First-principles data

formula; space group; case; method; remark; result
Si0.5Ge0.5(100) with 6.5 O atoms per nm² adsorbed onto its 2×1 phase of doubly H-occupied dimers (one H on each atom); -; A = 1.23 nm² per surface cell; HSE06//r2SCAN+rVV10; "a rebuilt layer, which a real surface needn't reach; one random arrangement of the alloy; r2SCAN+rVV10 missed its lab check on level shifts"; change in vacuum level on surface modification, aligned to the potential in the slab interior 0.29 eV
cubic C; No. 227; (111)[11-2] shear at a constant hydrostatic pressure of 8 GPa, other stress components relaxed, stress and strain relative to the hydrostatic state; RPBE; not checked against measurements; "ideal shear strength (ISS) taken as the first peak in true stress 92.9 GPa; engineering shear strain at peak shear stress 32.5 %"
(10-10)-oriented GaN whose outermost Ga atoms each carry one NH2 and whose outermost N atoms each carry one H; -; "Cl atom (in Cl3Hf; bonded to Hf; accepting an H bond from N; one of 3 alike) of the adsorbed product of the step N-H* + HfCl4 → N-HfCl3* + HCl, adsorbed at a surface density of 1.01 × 10¹⁴ per cm²"; r2SCAN on r2SCAN+rVV10 geometries; the product may have lower forms; "ground-state partial charge on Cl from Bader analysis -0.70 e; Cl Bader charge (core-hole state, incl. hole charge) 0.03 e; core-hole-induced increase in the adsorbate's Bader electron count (overestimates CT) 0.18; spread of initial-state Cl 2p3/2 binding-energy shifts over like sites (maximum minus minimum) 0.21 eV"
amorphous HfO2 with 6.7 OH/nm²; -; "reaction O-[C6H11]* + MoCl5 → O-MoCl4* + [C6H11]Cl at a full inhibitor layer of 3-hexyne (bound by hexyne + H* → C6H11*; 2.5 per nm²), less one molecule per cell,, slab cell with a surface area of 1.19 nm²"; r2SCAN+rVV10; one patch of a glass that a learned potential made; "length of the reacting C–Cl bond in the transition-state structure 3.11 angstrom; length of the reacting Mo–O bond in the transition-state structure 1.85 angstrom; length of the reacting C–O bond in the transition-state structure 2.21 angstrom; length of the reacting Mo–Cl bond in the transition-state structure 2.34 angstrom"
amorphous indium gallium zinc oxide with an atomic ratio of In:Ga:Zn = 1:1:4; -; "Zn atom (bonded to 4 O; 3.05 Å from the defect) at an O vacancy holding two H (charge 0; as two H on metals; the missing O was bonded to 4 Zn; nearest metals Zn at 1.9 Å, Zn at 2.0 Å, Zn at 2.1 Å, Zn at 2.1 Å and Zn at 3.7 Å)"; LAK on r2SCAN geometries; "such values missed their lab check; a learned potential made the glass; includes a lasting rearrangement of the glass"; C_Q (e²qQ/h) of ⁶⁷Zn 17.1 MHz
α-quartz SiO2; -; P_O, spin-polarized, total moment 2 μB at charge state +1 and 1 μB at charge state 0; HISS; "the spin is unsure; this method missed its lab check"; "transition level ε(+/0) measured from the VBM 2.96 eV; transition level ε(+/0) measured down from the CBM 6.01 eV"
an adlayer of MeCp on Sc/Si-terminated ScSi(010) (axes c < a < b); -; 1.6 nm² cell; rev-vdW-DF2; -; "Φ at 2.5 adsorbates per nm² 3.32 eV; layer-averaged Bader charge of the adsorbates at a surface density of 2.5 nm⁻² -0.74 e; Φ at 3.1 adsorbates per nm² 3.65 eV; layer-averaged Bader charge of the adsorbates at a surface density of 3.1 nm⁻² -0.70 e; Φ at 4.4 adsorbates per nm² 3.95 eV; layer-averaged Bader charge of the adsorbates at a surface density of 4.4 nm⁻² -0.65 e"
RuH(PF3)4* → Ru(PF3)4* + H* on Ru/Si-terminated RuSi(110) with the CsCl structure; -; -; rev-vdW-DF2; this method puts whole depositions too far uphill; ΔE of reaction with adsorbates at infinite separation -0.63 eV